Simulation summary

## the aqueous cleavage of the Si-N bond of Si(NHSiH3)2(NH2)-NHSiH3 (a cluster model of silicon nitride) by HF2⁻, 3 further explicit waters, etchant at 1 mol/L, associative path
PBE0-D3(BJ)/SMD//B3LYP-D4 results
remark: this method missed its lab check
free energy of the Si–N bond-breaking transition state TS4 relative to the isolated reactants at 25 °C: 23.2 kJ/mol
relative free energy of the product complex (PC) at 25 °C, with the sum of the isolated reactants set to zero: -29.3 kJ/mol

## gas-phase DEA pathway of Te(SiH<sub>3</sub>)Cl with TeCl⁻ as the ionic fragment and SiH<sub>3</sub> as the neutral fragment
ωB97M-V//ωB97X-D3(BJ) results
remark: not checked against measurements
thermochemical threshold at 0 K: 0.22 eV

## gas-phase dissociative electron attachment e⁻ + InCl3(PMe3) → InCl2(PMe3) + Cl⁻
B2GP-PLYP-D3(BJ)//ωB97X-D3(BJ) results
remark: not checked against measurements
thermochemical threshold at 0 K: 0.52 eV

## the gas-phase dissociative ionization e⁻ + SiHFCl2 → SiFCl2⁺ + H + 2 e⁻
B2GP-PLYP-D3(BJ)//ωB97X-D3(BJ) results
remark: not checked against measurements
thermochemical threshold at 0 K: 12.06 eV

## CH<sub>2</sub> on the silicon-terminated IrSi(011) surface, Miller index referred to axes b < a < c
optB88-vdW//rev-vdW-DF2 results
remark: the same calculation in rev-vdW-DF2 missed its lab check
formation energy w.r.t. CH<sub>4</sub>(g) + H<sub>2</sub>(g): 0.81 eV

## gas-phase reaction WHF5 → WF4 + HF
transition-state theory on ωB97M-V//PBE0-D3(BJ) results
remark: not checked against measurements
log10 of the high-pressure-limit rate constant in s⁻¹ at 200 °C: -1.6
log10 of the high-pressure-limit rate constant in s⁻¹ at 300 °C: 1.1
log10 of the high-pressure-limit rate constant in s⁻¹ at 400 °C: 3.0

## CuAu-ordered Ga<sub>0.5</sub>Al<sub>0.5</sub>As, Sn-for-As substitution (SnAs), atomically ordered alloy, growth limit most favourable to defect formation, tin and arsenic chemical potentials of 0 and -0.9 eV, respectively, measured from the elements
r²SCAN with HSE06 band edges results
remark: not checked against measurements
defect formation energy at the valence band maximum (q = 0): 1.57 eV
defect formation energy at the valence band maximum (q = -1): 2.15 eV
defect formation energy E^f for a mid-gap Fermi level: 1.23 eV

## hydroxylated HfO<sub>2</sub> (monoclinic) (-111), 2.3 terminal + 2.3 bridging OH/nm^2, reaction O-H* + O-HfBr3* → (O)2HfBr2* + HBr (later ligand exchange; following O-H* + HfBr4 → O-HfBr3* + HBr; the grafted Hf is bonded to two O and one OH of the surface), 1.31 nm² surface cell
r²SCAN+rVV10 results
remark: not checked against measurements; other bonds change too
energy change of reaction, final state = separated products: 2.54 eV
reaction energy to the adsorbed products, before desorption: 1.90 eV
E<sub>des</sub> of the gaseous product: 0.63 eV